Calculated properties

adsorbed Ta monomer on compressively strained Cu(110) (1.5%, biaxial) | DFT (PBEsol) (remark: not checked against measurements; the adatom is metastable, as it's lower once it enters or rearranges the surface; it may sink or react before it hops; the adatom is partly embedded, or the surface buckles under it) | adatom migration barrier for hopping in the most favorable direction 0.229 eV | activation energy for adatom hopping in the second easiest direction 2.659 eV | exchange diffusion barrier with a surface atom 0.066 eV
isolated S adatom on the bare AlN(10-10) surface | r2SCAN+rVV10 (remark: this method missed its lab check on barriers) | adatom migration barrier for hopping in the most favorable direction 1.451 eV | activation energy for adatom hopping in the second easiest direction 1.479 eV
a single C adatom on Ir(100) | RPBE (remark: the same calculation in r2SCAN+rVV10 missed its lab check on barriers) | adatom migration barrier for hopping in the most favorable direction 0.936 eV
isolated Hf adatom on single-layer MoTe2 | DFT (PBEsol) (remark: the same calculation in r2SCAN+rVV10 missed its lab check on barriers; a closer site of lower spin may have been missed; the adatom is metastable, as it's lower once it enters or rearranges the surface) | adatom migration barrier for hopping in the most favorable direction 0.676 eV
zinc adatom on aluminum (111) | r2SCAN+rVV10 (remark: this method missed its lab check on barriers) | adatom migration barrier for hopping in the most favorable direction 0.063 eV
platinum adatom on molybdenum (100) | r2SCAN+rVV10 (remark: this method missed its lab check on barriers; the slab's magnetism may be an artefact) | adatom migration barrier for hopping in the most favorable direction 0.946 eV | activation energy for adatom hopping in the second easiest direction 1.104 eV
a single Co adatom on Ta(110) with Pb in a quarter of its top layer | r2SCAN+rVV10 (remark: not checked against measurements; the adatom is metastable, as it's lower once it enters or rearranges the surface; functionals disagree on its spin; the added element's arrangement is assumed) | adatom migration barrier for hopping in the most favorable direction 1.095 eV
a single Nb adatom on Pt(111) | r2SCAN+rVV10 (remark: this method missed its lab check on barriers; the program warned about an electronic state) | adatom migration barrier for hopping in the most favorable direction 0.267 eV